Computed values

PBE+U predicts that monoclinic Cs2MnAs2O7 (space group Cc, No. 9) has an E_f of -2.00 eV/atom. PBE predicts that orthorhombic ordered AlAs0.6Sb0.4 (space group Imm2, No. 44) has an E_f of -0.34 eV/atom. PBEsol predicts that rhombohedral Na2NbBiO6 (space group R-3, No. 148) has an E_f of -1.82 eV/atom. SevenNet-0+D3(BJ) (machine-learned potential) predicts that tetragonal ordered Hf0.5Zr0.5Se2 (space group I4_1/a, No. 88) has an E_f of -1.21 eV/atom. PBEsol predicts that CsW3O9 (space group P6/mmm) (remark: doubtful: it includes the strain energy of another functional's geometry) has an E_f of -2.30 eV/atom. PBE predicts that Fe2C (space group Pnnm) (spins ferromagnetic) (remark: doubtful: it includes the strain energy of another functional's geometry) has an E_f of 0.06 eV/atom. In experiments on Fe2C (phase not stated), the formation enthalpy is 20.6 kJ/mol (298 K). r²SCAN predicts that trigonal SnGeSi2O8 (space group P3, No. 143) has an E_f of -2.29 eV/atom. PET-MAD-S 1.6 (machine-learned potential) gives Y2PICl2 (space group Pmmm) an E_f of -1.85 eV/atom. PBE+D3(BJ) predicts that Hf2S3Se (space group Cm) has an E_f of -1.41 eV/atom. rev-vdW-DF2 gives 3R-TaSe2 (space group R3m, No. 160) (relaxed from R3m polymorph 1) (remark: doubtful: it includes the strain energy of another functional's geometry) an E_f of -0.81 eV/atom. PBE predicts that W2SeTe3 (space group P-6m2) (P3m1 order with 0% unlike pairs) (remark: doubtful: it includes the strain energy of another functional's geometry) has an E_f of -0.13 eV/atom. LDA predicts that trigonal HfSeTe (space group P3m1, No. 156) has an E_f of -1.09 eV/atom. PBE+D3(BJ) predicts that LiIn (space group Pm-3m) (remark: doubtful: it includes the strain energy of another functional's geometry) has an E_f of -0.35 eV/atom. r²SCAN gives tetragonal Sr2NbTiO6 (space group P4/mmm, No. 123) (remark: doubtful) an E_f of -3.33 eV/atom. rSCAN gives tetragonal AlAg (space group P4/nmm, No. 129) (remark: doubtful: it includes the strain energy of another functional's geometry) an E_f of -0.03 eV/atom. SevenNet-l3i5+D3(BJ) (machine-learned potential) predicts that beta-quartz GeO2 has an E_f of -1.57 eV/atom. Experimentally, GeO2 (phase not stated) has a formation enthalpy of -580 kJ/mol (298 K).